First-principles data

Task: estimate the GGA-PBEsol result for Ba2RhGe [Amm2].
Answer: electron-phonon-coupling-weighted log-average phonon energy 6.8 meV, clean-limit London penetration depth 87 nm, intrinsic coherence length ξ0 128 nm, relative width of the superconducting gap distribution on the Fermi surface 48 % and λ⟨ω²⟩ 68 meV²

Task: estimate the GGA-PBEsol result for PtThSe [P4/nmm, No. 129].
Answer: electron-phonon-coupling-weighted log-average phonon energy 10.5 meV and λ⟨ω²⟩ 43 meV²

Task: estimate the GGA-PBEsol result for BaPdH2 [P4/mmm].
Answer: electron-phonon-coupling-weighted log-average phonon energy 34.1 meV, clean-limit London penetration depth 46 nm, intrinsic coherence length ξ0 3204 nm, relative width of the superconducting gap distribution on the Fermi surface 166 % and λ⟨ω²⟩ 1508 meV²

Task: estimate the GGA-PBEsol result for cubic Laves phase LuAl2 [Fd-3m, No. 227].
Answer: electron-phonon-coupling-weighted log-average phonon energy 18.7 meV, clean-limit London penetration depth 55 nm, intrinsic coherence length ξ0 2840 nm and λ⟨ω²⟩ 207 meV²

Task: estimate the GGA-PBEsol result for β-Pd2As.
Answer: electron-phonon-coupling-weighted log-average phonon energy 7.6 meV, clean-limit London penetration depth 69 nm, intrinsic coherence length ξ0 85 nm, relative width of the superconducting gap distribution on the Fermi surface 30 % and λ⟨ω²⟩ 103 meV²

Q: What does GGA-PBEsol give for CuS2 [Pnnm]?
A: The electron-phonon-coupling-weighted log-average phonon energy is 18.2 meV, the clean-limit London penetration depth is 46 nm, the intrinsic coherence length ξ0 is 1573 nm and the λ⟨ω²⟩ is 218 meV².